formula	case	functional	remark	surface reaction energy ΔE, each adsorbate in its own cell [eV]
reaction HCOOH* → HCO* + OH* on Ru(0001) precovered with 1.3 PhEt per nm²	1.59 nm² cell, PhEt: ethylbenzene	rev-vdW-DF2	not checked against measurements; an adsorbed state may be short-lived	-0.67
the reaction MoO2F* → MoOF* + O* on Mo(321)	-	optB88-vdW//rev-vdW-DF2	this method puts whole depositions too far uphill	-0.37